r2SCAN+rVV10//rev-vdW-DF2 predicts that the reaction Mo((CH3)3CN)2(N(CH3)2)2(g) + 3/2 CH3OH(g) → Mo(s) + 4 HCN(g) + 3/2 CO(g) + 8 CH4(g) (remark: this method missed its lab check, putting depositions too far uphill) has an E_elec(products) − E_elec(reactants) of 5.03 eV, a ΔrG at 200 °C, pi = 1 bar for every gas of -3.60 eV, a ΔrG at 300 °C, pi = 1 bar for every gas of -5.19 eV and a ΔrG at 400 °C, pi = 1 bar for every gas of -6.76 eV.
rev-vdW-DF2 predicts that the reaction Co(CH2CHCH2)(CO)3(g) + 6 SiH2Cl2(g) → CoSi2(s) + 4 SiHCl3(g) + CH3CHCH2(g) + 3 CO(g) + 7/2 H2(g) (remark: this method missed its lab check, putting depositions too far uphill) has an E_elec(products) − E_elec(reactants) of 0.11 eV, a ΔrG at 200 °C, pi = 1 bar for every gas of -2.60 eV, a ΔrG at 300 °C, pi = 1 bar for every gas of -3.11 eV and a ΔrG at 400 °C, pi = 1 bar for every gas of -3.63 eV.
r2SCAN+rVV10//rev-vdW-DF2 predicts that the net ALD reaction W(C₆H₆)₂(g) + 2 SiH₃N(CH₃)₂(g) → WSi₂(s) + 4 H₂(g) + 6 C₂H₂(g) + 2 CH₃NCH₂(g) (remark: this method missed its lab check, putting depositions too far uphill) has an E_elec(products) − E_elec(reactants) of 14.23 eV, a ΔrG at 200 °C, pi = 1 bar for every gas of 6.76 eV, a ΔrG at 300 °C, pi = 1 bar for every gas of 5.41 eV and a ΔrG at 400 °C, pi = 1 bar for every gas of 4.04 eV.
rev-vdW-DF2 gives the reaction 31/4 RhSi(s) + Rh(Me-amd)(CO)2(g) → 7/4 Rh5Si3(s) + 1/2 Si3N4(s) + SiO2(s) + 15/4 C(s) + 9/4 CH4(g) (Me-amd: N,N'-dimethylacetamidinate) (remark: this method missed its lab check, putting depositions too far uphill) an E_elec(products) − E_elec(reactants) of -9.70 eV, a ΔrG at 200 °C, pi = 1 bar for every gas of -9.87 eV, a ΔrG at 300 °C, pi = 1 bar for every gas of -9.89 eV and a ΔrG at 400 °C, pi = 1 bar for every gas of -9.89 eV.